Computed values

With DFT-HSE06, we obtain for substitutional Ag on the Zr site in ordered Hf0.5Zr0.5O2 (space group Cmmm, #65) an Ag–O nearest-neighbour bond length for charge -3 of 2.26 Å and a Δr(Ag) from the lattice site, q = -3 of 0.01 Å. With DFT-r2SCAN, we obtain for substitutional Ag on the Pb site in Pb2ZrTiO6 (space group R3m, #160) (at the 3a Wyckoff position with 9 O nearest neighbours, average distance 2.77 Å) an Ag–O nearest-neighbour bond length for charge +1 of 2.00 Å, a Δr(Ag) from the lattice site, q = +1 of 1.38 Å, an Ag–O nearest-neighbour bond length for charge 0 of 2.16 Å, a Δr(Ag) from the lattice site, q = 0 of 0.43 Å, an Ag–O nearest-neighbour bond length for charge -1 of 2.55 Å and a Δr(Ag) from the lattice site, q = -1 of 0.23 Å. Calculations on substitutional Ag on the Nb site in trigonal LiNbO3 with DD-RSH-CAM yield an Ag–O nearest-neighbour bond length for charge +6 of 1.90 Å, a Δr(Ag) from the lattice site, q = +6 of 0.44 Å, an Ag–O nearest-neighbour bond length for charge +4 of 1.93 Å, a Δr(Ag) from the lattice site, q = +4 of 0.40 Å, an Ag–O nearest-neighbour bond length for charge +3 of 1.93 Å and a Δr(Ag) from the lattice site, q = +3 of 0.35 Å. With DD-RSH-CAM, we obtain for substitutional Ag on the Ta site in ferroelectric LiTaO3 an Ag–O nearest-neighbour bond length for charge +4 of 1.92 Å, a Δr(Ag) from the lattice site, q = +4 of 0.25 Å, an Ag–O nearest-neighbour bond length for charge +3 of 1.93 Å, a Δr(Ag) from the lattice site, q = +3 of 0.17 Å, an Ag–O nearest-neighbour bond length for charge +1 of 1.91 Å and a Δr(Ag) from the lattice site, q = +1 of 0.30 Å.